Computed values

With rev-vdW-DF2, we obtain for WMoSTe3 in Imm2 (-1% biaxial strain in the (010) plane) a longest W bond length in the first coordination shell of 2.729 Å and a strain perpendicular to the (010) plane of 0.539 %.